First-principles data

[PBEsol ΔSCF on r²SCAN+rVV10 geometries] pristine p(2×2)-reconstructed Ge(100) with buckled dimers, surface Ge atom (bonded to 3 Ge, and to F of the adsorbate; 0.4 Å below the adsorbate-free surface's top heavy atom; one of 3 alike) beside reacted ClF3 (split into Cl (on Ge) and 3 × F (on Ge)), coverage 0.78 per nm² (remark: a 3p hole stands in for the 3d one; other products may be lower): core-level Ge 3d5/2 binding energy (from the vacuum level of the adsorbate-free surface, calibrated to one measured line) = 34.43 eV, core-level Ge 3d5/2 binding-energy shift (relative to the substrate's own line) = 0.61 eV